DFT results

Calculations on Mg<sub>6</sub>AgZn in I4/mmm with r2SCAN yield a volume of 20.1 Å³ per atom.